a-SiO2 with a surface OH coverage of 4.1 per nm², reaction O-H* + RuCp2 → O-Ru(C5H5)* + CpH (RuCp2 = bis(cyclopentadienyl)ruthenium) at a full inhibitor layer of acetic acid (bound by AcOH + OH* → C2H3O2* + H2O; 3.4 per nm²), supercell area 1.45 nm², p_gas = 10 Pa by transition-state theory on HSE06-D3(BJ)//r2SCAN+rVV10 (remark: not checked against measurements; an unconfirmed saddle; one patch of a glass that a learned potential made; the slab has a lower form; with estimated vibrations) -> Arrhenius activation energy of the reaction from the adsorbed state (250 °C) 3.52 eV, log10 of the rate constant of the reaction from the adsorbed state in s⁻¹ (250 °C) -22.3, log10 of the reverse rate constant in s⁻¹ (250 °C) 5.3, log10 of the reaction probability per collision (250 °C) -33.0
a-Si3N4 surface bearing 4.3 NH2 groups and 4.3 NH groups per nm², reaction C5H9O2* + H2O → tBuCOOH + OH* at a full inhibitor layer of pivalic acid (bound by tBuCOOH + NH2* → C5H9O2* + NH3; 3.4 per nm²), supercell area 1.16 nm², p_gas = 10 Pa by transition-state theory on optB88-vdW//r2SCAN+rVV10 (remark: r2SCAN+rVV10 missed its lab check on layers' densities and losses; a higher saddle may lie on the way; its edge-sharing tetrahedra may be unusually reactive; one patch of a glass that a learned potential made; the slab has a lower form) -> Arrhenius activation energy of the reaction from the adsorbed state (250 °C) 0.95 eV, log10 of the rate constant of the reaction from the adsorbed state in s⁻¹ (250 °C) 2.1, log10 of the reverse rate constant in s⁻¹ (250 °C) -3.4, log10 of the reaction probability per collision (250 °C) -11.2